Calculated properties

Crystal	Symmetry	System	Theory	Result
Hf2PtS2Se4	#8	uniaxial strain ε = +1% along [001]	rev-vdW-DF2	volume 23.1 Å³/atom
TiZr3Ni4	Pmmm	-	r2SCAN	density 7.395 g/cm³; mean distance to the nearest neighbour 2.610 Å; lattice constant a 3.152 Å; lattice constant b 4.315 Å; lattice constant c 9.183 Å; mean distance from the Ni site to its first shell of neighbours 2.826 Å
InCuFe2Se4	#121	-	PBEsol	formation energy -0.20 eV/atom
Hf4Ru3Zn	#123	-	PBEsol	volume 16.7 Å³/atom